First-principles data

MoWTl2O8 (Cmmm) was studied in PBEsol+DMFT, where its maximum PM-phase persistent d-shell moment equals 0.757 μ_B, its maximum instantaneous local moment of a d shell equals 1.713 μ_B and its quasiparticle mass enhancement 1/Z equals 1.876. Within PBEsol+DMFT, Cu2NiTa (No. 59) is found to have a maximum PM-phase persistent d-shell moment of 0.027 μ_B, a maximum instantaneous local moment of a d shell of 1.036 μ_B and a quasiparticle mass enhancement 1/Z of 1.068. CuFe2InS4 (No. 121) (+1.5% (001) biaxial strain, out-of-plane dimension fixed) was studied in PBEsol+DMFT, where its maximum PM-phase persistent d-shell moment equals 2.994 μ_B and its maximum instantaneous local moment of a d shell equals 3.117 μ_B. Within PBEsol+DMFT, Mo3NbSe6Te2 (No. 156) is found to have a maximum PM-phase persistent d-shell moment of 0.277 μ_B, a maximum instantaneous local moment of a d shell of 1.772 μ_B and a quasiparticle mass enhancement 1/Z of 1.138.